Sn3Si4C3 in Cm, neutral Sn monovacancy (site 1 of 3), 30-site supercell by N12 (remark: doubtful: a label or description may not fit the structure that was computed) -> density of states within about 0.4 eV of the Fermi level 0.161 states/eV per atom
Nb3Mo5CN7 in Pm, neutral Nb-on-Mo antisite (site 2 of 5), 32-atom cell by DFT-HSE06 -> density of states within about 0.4 eV of the Fermi level 0.226 states/eV per atom
Sc2AlSi2 in P4/mbm, neutral Si vacancy, 30-atom cell by mBEEF -> density of states within about 0.4 eV of the Fermi level 0.410 states/eV per atom
Mg3Ga in P-6m2, neutral H interstitial defect, 48-site supercell by MS0 (remark: doubtful) -> density of states within about 0.4 eV of the Fermi level 0.398 states/eV per atom